{"formula": "Ni8Pt", "sg": "I4/mmm", "case": "(100) slab, film 3.7 angstroms in thickness", "xc": "HSE06", "remark": "doubtful: the cells may be in different spin or electronic states, so their differences needn't come from the stated change", "N(E) within ~0.2 eV of E_F [states/eV per atom]": 0.203, "spin polarisation of the electronic states near the Fermi level [%]": -4.16, "max. atomic spin moment m_s [Bohr magnetons]": 1.234}